Computed values

- tetragonal ordered LaMg0.5Zn1.5In2 (P-4m2): r2SCAN unscreened Drude ħω_p 3.99 eV, minimum unscreened ħω_p over polarizations 3.18 eV, lowest plasmon frequency 11.96 eV, −ε′/ε″ (633 nm) 0.08, percentage of solar radiation absorbed by an opaque slab 41 %, visible light transmittance of a 10 nm film 21 %
- orthorhombic Ag-Zn-Al compound Ag6Zn4Al (Cmcm): r2SCAN unscreened Drude ħω_p 7.48 eV, minimum unscreened ħω_p over polarizations 6.34 eV, −ε′/ε″ (633 nm) 1.4, percentage of solar radiation absorbed by an opaque slab 21 %, visible light transmittance of a 10 nm film 25 %, bandwidth of hyperbolic dispersion 0.00 eV